Calculated properties

Compound	Space group	Functional	Remark	E_f [eV/atom]	experiment
PdNi₅GeSi₅	Pmm2	WC	doubtful: it includes the strain energy of another functional's geometry	-0.45	-
LaScAl₂O₆	P3̄m1	DFT-PBEsol	doubtful: it includes the strain energy of another functional's geometry	-3.13	-
HfSnS₄	P4̄m2	PET-MAD-S 1.6 (machine-learned potential)	-	-0.91	-
GaP	I4̄m2	DFT (LDA)	doubtful: it includes the strain energy of another functional's geometry	0.02	GaP (cubic, F-43m): formation enthalpy -102.5 kJ/mol (298 K)